Simulation summary

Calculations on Sc(CH3C(CH2)CH3)I2* → ScI2* + CH3C(CH2)CH3* on the Al/Sc-terminated Al3Sc(111) surface with rev-vdW-DF2 yield a Sc-C distance in the transition state (breaking bond) of 3.44 Å, a magnitude of the transition state's imaginary frequency (rigid slab) of 24 cm-1, a net Bader charge on the adsorbate in the transition state of -1.05 e and a zero-point correction to the forward barrier of -0.05 eV.